Simulation summary

Crystal & Symmetry & Method & Remark & Hole effective mass mh* harmonically averaged over directions [m_e] \\
\hline
cubic BaTiO3 & Pm-3m & GLLB-SC & doubtful & 2.294 \\